Calculated properties

Q: What does r2SCAN+D3(BJ) give for Mn2F3I (No. 8) (remark: not the ground state; doubtful)?
A: The harmonic mean of the directional hole effective masses is 8.519 m0.

Q: What does PET-OMAD-S (machine-learned potential) give for Na5AuO2Te (No. 123)?
A: The V/N is 21.3 Å³ per atom.